At the AM05 level, TaNbMo₂P₄ (Amm2) shows a calculated electronic band gap of 0.0 eV.
According to PBE+U, cubic SrNbO₃ has an average DOS within approximately ±0.2 eV of the Fermi level of 0.250 states/eV per atom.
According to PW91, Pd₃AuSn₂ (P3̄m1) (-1% [11̄00] uniaxial strain) has an average DOS within approximately ±0.2 eV of the Fermi level of 0.320 states/eV per atom, a ΔE vs. the undeformed cell of 0.402 meV per atom and a uniaxial stress σ (positive in tension) of -0.692 GPa.
According to SevenNet-0 (machine-learned potential), Mg₂Sn₃O₅ (Imm2) has a ΔHf of -1.7 eV/atom.
At the Stillinger-Weber (force field) level, CdZnSSe (R3m) (remark: without LO-TO splitting) shows a top zone-centre optical mode of 425 1/cm.
At the DFT (LDA) level, YHF (F-43m) shows a mean atomic volume of 12 Å3/atom.
At the DFT-r2SCAN level, fluorite-type CoSi2 (Fm-3m) (-0.5% biaxial strain in the (111) plane) shows a lowest Γ-point phonon frequency excluding acoustic modes (imaginary reported as negative) of 341.3 1/cm.
At the PET-MAD-S 1.6 (machine-learned potential) level, HfSi4C5 (R3m) shows an elastic stiffness coefficient c11 of 409.5 GPa, an elastic stiffness coefficient c12 of 109.5 GPa, an elastic stiffness coefficient c13 of 82.74 GPa, an elastic stiffness coefficient c33 of 471.0 GPa and an elastic stiffness coefficient c44 of -15.05 GPa.
According to DFT-PBE, InGaAs₂ (P3m1) has a volumetric mass density of 5.200 g/cc, an average nearest-neighbor distance ⟨dNN⟩ of 2.543 Å, a cell length a of 4.211 Å, a length of lattice vector c of 6.955 Å and a mean bond length between the As site and its 4 nearest neighbours of 2.590 Å.
According to HSE06@PBE, CaMgS₂ (R3̄m) has a calculated direct band gap of 4.640 eV.
According to r2SCAN+rVV10, indium (In) (I4₁/amd) has an average DOS within approximately ±0.2 eV of the Fermi level of 0.518 states/eV per atom and a mean Fermi speed of 13.56 10⁵ m/s.
According to DFT-PBE, RbCuScN2 (P-4m2) (+1% uniaxial strain along [100]) has a length of lattice vector c of 6.412 Å, a volumetric mass density of 3.836 g/cc, an average nearest-neighbor distance ⟨dNN⟩ of 2.277 Å, a shortest N–neighbor distance in the first coordination shell of 2.074 Å, a maximum first-shell bond length around nitrogen of 2.138 Å and an average strain perpendicular to the loading direction of -0.410 %.